DFT results

- 4H-carborundum [P6_3mc, hexagonal], point defect Mn_Si, 4H polytype, quasi-cubic (k) Si site, charge -1, 4 unpaired electrons, no free-carrier scattering, averaged over directions: HSE06 (partly with r²SCAN force constants) + T-matrix and Boltzmann transport (remark: the same calculation in r2SCAN missed its lab check on dopants that give free carriers; the defect's scattering is probably a little low; leaves out scattering by the defect's spin or reorientation; rough, as its electronic state depends on the k-points) lattice heat conductivity for 1 × 10¹⁷ defects per cubic centimetre at room temperature 469 W m⁻¹ K⁻¹, phonon heat conductivity for 1 × 10¹⁸ defects per cubic centimetre at room temperature 448 W m⁻¹ K⁻¹, κ_ph (T = 300 K, n_def = 1 × 10¹⁹ cm⁻³) 345 W m⁻¹ K⁻¹, phononic thermal conductivity at room temperature with 1 × 10²⁰ defects per cubic centimeter 179 W m⁻¹ K⁻¹
- IGZO (ZnInGaO4) [R3m, rhombohedral], point defect Mn_Zn, ordered model, charge +1, 4 unpaired electrons, no free-carrier scattering, 1e20 defects/cm³, averaged over directions: PBEsol (partly with r²SCAN force constants) + T-matrix and Boltzmann transport (remark: the same calculation in r2SCAN missed its lab check on dopants that give free carriers; the defect's scattering is probably a little low; leaves out scattering by the defect's spin or reorientation; the real, disordered material conducts heat much less well) LTC at room temperature with the defect modelled solely by changes in interatomic force constants 20.3 W m⁻¹ K⁻¹